Simulation summary

crystal, system, method, remark, result
"amorphous multicomponent oxide with In, Ga and Zn cations in a mole ratio of 2:1:1", "O atom (bonded to 1 In, 1 Ga and 1 Zn at 1.82 to 2.08 Å) (the higher in coupling of 2 such), quenched structure 2, no defects", LAK on r2SCAN geometries, such values missed their lab check; a learned potential made the glass, quadrupole coupling C_Q of ¹⁷O 4.31 MHz
"amorphous multicomponent oxide with In, Ga and Zn cations in a mole ratio of 1:3:6", "O atom (bonded to 1 Ga and 2 Zn; to 2 Ga and 2 Zn without the defect; 1.87 Å from the defect) at interstitial H (charge -1; as a hydroxyl; nearest metals Ga at 2.3 Å, Zn at 2.4 Å, Zn at 2.5 Å, Zn at 2.6 Å and Zn at 2.6 Å)", r2SCAN meta-GGA, "such values missed their lab check; a learned potential made the glass; metals trap two of the electrons, and in HSE06 such forms are almost never as stable as charge +1; includes a lasting rearrangement of the glass", quadrupole coupling C_Q of ¹⁷O 4.68 MHz; field-gradient asymmetry η 0.47
a-In-Ga-O (cation ratio In:Ga = 1:1), "O atom (bonded to 2 In and 1 Ga at 1.83 to 2.15 Å), quenched structure 3, no defects", LAK on r2SCAN geometries, such values missed their lab check; a learned potential made the glass, quadrupole coupling C_Q of ¹⁷O 4.30 MHz
amorphous Ga2O3, "O atom (bonded to 3 Ga; 3.39 Å from the defect) at an O vacancy (charge +2; the missing O was bonded to 3 Ga; nearest metals Ga at 2.1 Å, Ga at 2.4 Å, Ga at 3.0 Å, Ga at 3.2 Å and Ga at 3.5 Å)", r2SCAN meta-GGA, such values missed their lab check; a learned potential made the glass; the structure isn't a minimum in HSE06; includes a lasting rearrangement of the glass, quadrupole coupling C_Q of ¹⁷O 6.59 MHz; field-gradient asymmetry η 0.23
low-density amorphous InGaZnO4 (5.53 g/cm³), "O atom (bonded to 2 Ga and 1 Zn; 1.77 Å from the defect) at interstitial H (charge -1; as a hydroxyl; nearest metals Ga at 2.4 Å, In at 2.6 Å, In at 2.8 Å, Ga at 2.8 Å and In at 2.8 Å)", HSE06 on r2SCAN geometries, "such values missed their lab check; a learned potential made the glass; the structure isn't a minimum in HSE06; metals trap two of the electrons, and in HSE06 such forms are almost never as stable as charge +1; includes a lasting rearrangement of the glass", quadrupole coupling C_Q of ¹⁷O 4.80 MHz
"amorphous multicomponent oxide with In, Ga and Zn cations in a mole ratio of 3:1:1", "O atom (bonded to 2 In, 1 Ga and 1 Zn; 4.00 Å from the defect) at interstitial H (charge -1; as a hydroxyl; nearest metals In at 2.4 Å, In at 2.5 Å, In at 2.9 Å, Ga at 2.9 Å and Ga at 3.3 Å)", r2SCAN meta-GGA, "such values missed their lab check; a learned potential made the glass; metals trap two of the electrons, and in HSE06 such forms are almost never as stable as charge +1", quadrupole coupling C_Q of ¹⁷O 2.37 MHz; field-gradient asymmetry η 0.80
amorphous In-Ga-Zn oxide (In:Ga:Zn = 1:1:4), "O atom (bonded to 4 Zn; to 3 Zn without the defect; 3.21 Å from the defect) at interstitial H (charge -1; as a hydroxyl; nearest metals In at 2.5 Å, Zn at 2.7 Å, Zn at 2.7 Å, Zn at 2.7 Å and Zn at 2.7 Å)", r2SCAN meta-GGA, "such values missed their lab check; a learned potential made the glass; metals trap two of the electrons, and in HSE06 such forms are almost never as stable as charge +1; includes a lasting rearrangement of the glass", quadrupole coupling C_Q of ¹⁷O 2.43 MHz; field-gradient asymmetry η 0.55
"amorphous multicomponent oxide with In, Ga and Zn cations in a mole ratio of 3:2:1", "O atom (bonded to 1 In and 2 Ga; 2.69 Å from the defect) at an O vacancy (charge 0; the missing O was bonded to 2 In and 1 Ga; nearest metals In at 1.7 Å, In at 1.8 Å, Ga at 2.4 Å, In at 3.0 Å and Ga at 3.4 Å)", HSE06 on r2SCAN geometries, such values missed their lab check; a learned potential made the glass, quadrupole coupling C_Q of ¹⁷O 5.51 MHz
"amorphous multicomponent oxide with In, Ga and Zn cations in a mole ratio of 4:2:3", "O atom (bonded to 3 In and 1 Ga; 2.91 Å from the defect) at an O vacancy (charge +2; the missing O was bonded to 2 In, 1 Ga and 1 Zn; nearest metals Zn at 1.8 Å, Ga at 2.5 Å, In at 2.6 Å, In at 2.7 Å and Zn at 3.5 Å)", LAK on r2SCAN geometries, such values missed their lab check; a learned potential made the glass; the structure isn't a minimum in HSE06, quadrupole coupling C_Q of ¹⁷O 2.40 MHz
"amorphous multicomponent oxide with In, Ga and Zn cations in a mole ratio of 2:3:1", "O atom (bonded to 3 Ga at 1.85 to 1.93 Å), quenched structure 2, no defects", r2SCAN with semicore states, such values missed their lab check; a learned potential made the glass, quadrupole coupling C_Q of ¹⁷O 4.78 MHz
a-In-Ga-O (cation ratio In:Ga = 3:1), "O atom (bonded to 3 In and 1 Ga; 2.87 Å from the defect) at interstitial H (charge -1; as a hydroxyl; nearest metals In at 2.7 Å, In at 2.7 Å, In at 2.7 Å, Ga at 2.8 Å and In at 3.2 Å)", LAK on r2SCAN geometries, "such values missed their lab check; a learned potential made the glass; metals trap two of the electrons, and in HSE06 such forms are almost never as stable as charge +1; includes a lasting rearrangement of the glass", quadrupole coupling C_Q of ¹⁷O 3.11 MHz
amorphous Ga-Zn oxide (Ga:Zn = 1:5), "O atom (bonded to 1 Ga and 2 Zn at 1.85 to 1.97 Å), defect-free, quenched sample 2", r2SCAN meta-GGA, such values missed their lab check; a learned potential made the glass, quadrupole coupling C_Q of ¹⁷O 6.02 MHz; field-gradient asymmetry η 0.20
"amorphous multicomponent oxide with In, Ga and Zn cations in a mole ratio of 1:3:2", "O atom (bonded to 3 Ga; 2.64 Å from the defect) at interstitial H (charge +1; as a hydroxyl; nearest metals Ga at 2.3 Å, Zn at 2.4 Å, Zn at 2.7 Å, Zn at 2.7 Å and Ga at 3.2 Å)", LAK on r2SCAN geometries, such values missed their lab check; a learned potential made the glass, quadrupole coupling C_Q of ¹⁷O 5.55 MHz
amorphous In-Zn oxide (In:Zn = 1:2), "O atom (bonded to 2 In and 1 Zn; 3.57 Å from the defect) at an O vacancy holding one H (charge +1; as H on metal; the missing O was bonded to 2 In and 2 Zn; nearest metals Zn at 1.9 Å, In at 2.1 Å, In at 2.3 Å, Zn at 2.9 Å and Zn at 3.5 Å)", r2SCAN meta-GGA, such values missed their lab check; a learned potential made the glass, quadrupole coupling C_Q of ¹⁷O 3.69 MHz; field-gradient asymmetry η 0.15
"amorphous multicomponent oxide with In, Ga and Zn cations in a mole ratio of 3:1:2", "O atom (bonded to 3 In and 1 Zn at 2.14 to 2.20 Å), quenched structure 6, no defects", LAK on r2SCAN geometries, such values missed their lab check; a learned potential made the glass, quadrupole coupling C_Q of ¹⁷O -1.35 MHz
amorphous In-Ga-Zn oxide (In:Ga:Zn = 2:1:2), "O atom (bonded to 1 In, 1 Ga and 2 Zn at 1.95 to 2.16 Å), defect-free, quenched sample 4", HSE06 on r2SCAN geometries, "such values missed their lab check; a learned potential made the glass; the sign means little, as η is near 1", quadrupole coupling C_Q of ¹⁷O -1.69 MHz
amorphous In-Zn oxide (In:Zn = 2:1), "O atom (bonded to 3 In; to 4 In without the defect; 1.77 Å from the defect) at interstitial H (charge +1; as a hydroxyl; nearest metals In at 2.4 Å, In at 2.7 Å, In at 2.8 Å, In at 2.9 Å and In at 3.3 Å)", LAK on r2SCAN geometries, such values missed their lab check; a learned potential made the glass, quadrupole coupling C_Q of ¹⁷O 2.81 MHz
amorphous In-Ga oxide (In:Ga = 1:2), "O atom (bonded to 1 In and 2 Ga; 3.67 Å from the defect) at interstitial H (charge -1; as a hydroxyl; nearest metals Ga at 2.5 Å, In at 2.6 Å, Ga at 2.7 Å, In at 2.7 Å and In at 3.5 Å)", LAK on r2SCAN geometries, "such values missed their lab check; a learned potential made the glass; metals trap two of the electrons, and in HSE06 such forms are almost never as stable as charge +1; includes a lasting rearrangement of the glass", quadrupole coupling C_Q of ¹⁷O 4.31 MHz
a-In-Ga-O (cation ratio In:Ga = 2:1), "O atom (bonded to 3 In; 3.04 Å from the defect) at an O vacancy (charge 0; the missing O was bonded to 4 In; nearest metals In at 1.9 Å, In at 2.1 Å, In at 2.2 Å, In at 2.6 Å and In at 3.6 Å)", HSE06 on r2SCAN geometries, such values missed their lab check; a learned potential made the glass; it may ionize in a larger cell, quadrupole coupling C_Q of ¹⁷O 5.65 MHz
"amorphous multicomponent oxide with In, Ga and Zn cations in a mole ratio of 5:1:3", "O atom (bonded to 2 In and 2 Zn at 2.00 to 2.21 Å), quenched structure 4, no defects", r2SCAN meta-GGA, such values missed their lab check; a learned potential made the glass, quadrupole coupling C_Q of ¹⁷O -3.16 MHz; field-gradient asymmetry η 0.42
"amorphous multicomponent oxide with In, Ga and Zn cations in a mole ratio of 1:1:2", "O atom (bonded to 1 In, 1 Ga and 2 Zn at 1.88 to 2.33 Å), quenched structure 4, no defects", HSE06 on r2SCAN geometries, such values missed their lab check; a learned potential made the glass, quadrupole coupling C_Q of ¹⁷O -3.10 MHz
a-Ga-Zn-O (cation ratio Ga:Zn = 5:1), "O atom (bonded to 2 Ga and 1 Zn; 2.94 Å from the defect) at an O vacancy holding two H (charge +2; as one H on metal and a hydroxyl; the missing O was bonded to 3 Ga; nearest metals Ga at 1.8 Å, Ga at 1.9 Å, Ga at 2.2 Å, Ga at 3.4 Å and Ga at 3.7 Å)", LAK on r2SCAN geometries, such values missed their lab check; a learned potential made the glass, quadrupole coupling C_Q of ¹⁷O 5.55 MHz
amorphous In-Zn oxide (In:Zn = 5:1), "O atom (bonded to 3 In and 1 Zn; 3.33 Å from the defect) at interstitial H (charge +1; as a hydroxyl; nearest metals In at 2.4 Å, Zn at 2.5 Å, In at 2.6 Å, Zn at 2.9 Å and In at 3.2 Å)", LAK on r2SCAN geometries, such values missed their lab check; a learned potential made the glass, quadrupole coupling C_Q of ¹⁷O -2.94 MHz
amorphous In-Ga-Zn oxide (In:Ga:Zn = 5:1:6), "O atom (bonded to 1 In, 1 Ga and 2 Zn; 3.44 Å from the defect) at an O vacancy (charge 0; the missing O was bonded to 2 In and 2 Zn; nearest metals In at 1.6 Å, Zn at 1.8 Å, Zn at 2.1 Å, In at 2.3 Å and Ga at 3.7 Å)", HSE06 on r2SCAN geometries, such values missed their lab check; a learned potential made the glass, quadrupole coupling C_Q of ¹⁷O -0.74 MHz